bilayer of WSSe (Se-W-S from the bottom) on WSSe (S-W-Se from the bottom) with its upper layer shifted 5/12 of the cell's long diagonal from AbA AbA stacking, under a vertical pressure of 8 GPa, sites lettered from the bottom, anions in capitals, AbA BcB is at 1/3 | r2SCAN+rVV10 (remark: not checked against measurements) | stacking energy (enthalpy) relative to AbA BcB 30.43 meV per unit cell | vertical distance between the nearest atomic planes of adjacent layers 2.833 Å | electrostatic potential of the top vacuum region relative to the bottom one -72.0 mV